DFT results

r2SCAN ΔSCF on r2SCAN+rVV10 geometries predicts that a surface Zr atom (bonded to 6 O, and to Cl of the adsorbate; 1.5 Å below the adsorbate-free surface's top heavy atom) beside intact adsorbed AlMe2Cl on hydroxylated ($\bar{1}$11) surface of monoclinic ZrO$_{2}$ with 4.5 bridging OH groups per nm² (areal coverage of 0.75 per square nanometer) (remark: its lab check passed, but had no case like this; partly dissociated, with a bond stretched by over 18%; a bond of the surface opens; less sure for a transition metal in a compound) has a XPS chemical shift of Zr 3d5/2 from the substrate component of 0.13 eV, an initial-state term of ΔE$_{B}$(Zr 3d5/2) relative to the substrate line of 0.08 eV and a final-state (screening) contribution to the Zr 3d5/2 binding energy shift from the substrate line of 0.05 eV.
RPBE ΔSCF on r2SCAN+rVV10 geometries gives a Zr atom (bonded to 4 N) of intact adsorbed Zr(NEtMe)4 on bare Mo(110) slab (areal coverage of 0.65 per square nanometer) (remark: not checked against measurements; less sure for a transition metal in a compound) a core-level Zr 3d5/2 binding-energy shift (relative to Zr bonded to 4 N in gaseous Zr(NEtMe)4, after adding the adsorbate-free surface's work function) of -0.58 eV.